DFT results

CaLaAsSe (R3m) by r2SCAN+rVV10 and r2SCAN -> largest shear thickness coupling k2 0.2 %, largest clamped film e31f 0.11 C/m², largest harvesting figure 0.08 GPa
Hg3AsSe4I (P6_3mc) by r2SCAN+rVV10 and r2SCAN -> largest shear thickness coupling k2 1.0 %, largest clamped film e31f 0.14 C/m², largest harvesting figure 0.19 GPa
wurtz-kesterite Ag2ZnSiS4 by r2SCAN -> largest shear thickness coupling k2 3.0 %, largest clamped film e31f 0.34 C/m², largest harvesting figure 1.5 GPa
Ga3AsTe2Se (Cm) by r2SCAN+rVV10 and r2SCAN -> largest shear thickness coupling k2 0.9 %, largest clamped film e31f 0.12 C/m², largest harvesting figure 0.13 GPa
ZnMnAl4Se8 (C2) by r2SCAN and HSE06 -> largest shear thickness coupling k2 0.4 %, largest clamped film e31f 0.11 C/m², largest harvesting figure 0.18 GPa
ordered Cd0.5Zn0.5Se (Cm) by r2SCAN+rVV10 and r2SCAN -> largest shear thickness coupling k2 1.1 %, largest clamped film e31f 0.18 C/m², largest harvesting figure 0.4 GPa
AgInAl4Te8 (C2) by r2SCAN+rVV10 and r2SCAN -> largest shear thickness coupling k2 0.5 %, largest clamped film e31f 0.13 C/m², largest harvesting figure 0.17 GPa
Ga2SiTe (I-42d) by r2SCAN+rVV10 and r2SCAN -> largest shear thickness coupling k2 1.7 %, largest clamped film e31f 0.33 C/m², largest harvesting figure 0.9 GPa